{"formula": "GeSi₃O₈", "sg": "No. 149", "case": "P312 site ordering, fraction of unlike pairs = 38%", "xc": "rigid-ion Morse (force field)", "ΔE relative to the P3 configuration [meV atom⁻¹]": -0.895}